Simulation summary

- OSG (SiCOH) with a Si-CH2-Si to Si-O-Si ratio of 1:3 (Si32C16O48H32 cell), one H2 molecule, at one cell's bottleneck, in a ring of 8 Si, 2 C and 6 O atoms, centred 1.54 Å from the nearest atom of the undisturbed glass, closest contact H to H 2.17 Å: transition-state theory on r2SCAN+rVV10 (remark: not checked against measurements; the glass is a bond-switching model; the top is approximate, as no saddle converged; uncertain by an order of magnitude or more; a real film may be far more permeable) log10 permeability coefficient (mol m⁻¹ s⁻¹ Pa⁻¹) for that cell at 25 °C, dilute gas -17.6, log10 permeability coefficient (mol m⁻¹ s⁻¹ Pa⁻¹) for that cell at 200 °C, dilute gas -15.6, log10 permeability coefficient (mol m⁻¹ s⁻¹ Pa⁻¹) for that cell at 400 °C, dilute gas -14.6